rock-salt SnSe (Fm-3m) by HSE06 with spin-orbit coupling -> band gap by HSE06 with spin-orbit coupling 0.20 eV, inversion energy by HSE06 (negative if inverted) -0.55 eV
MgH3SCl3 (Pm) by r2SCAN meta-GGA -> volume 16.2 Å³ per atom